Computed values

the RPA on a reaction (on r²SCAN's orbitals, with some energies from r²SCAN) run on delafossite YCuO2 (R-3m) (remark: from its rivals) finished: RPA average voltage vs. Li down to 1.5 V = 2.17 V
the RPA on a reaction (on r²SCAN's orbitals, with some energies from r²SCAN) run on La3BiO6 (P2_1/m, no. 11), reaction: cathode_Li (remark: from its rivals) finished: RPA average voltage vs. Li down to 1.5 V = 1.88 V